First-principles data

Task: estimate the MACE-MPA-0 (machine-learned potential) result for Ti2MoWCo6Pt6 [I-42m, no. 121].
Answer: mean atomic volume 13.9 Å^3/atom

Q: What does DFT (r2SCAN) give for Cd4HgS5 [Imm2]?
A: The mean atomic volume is 25.6 Å^3/atom.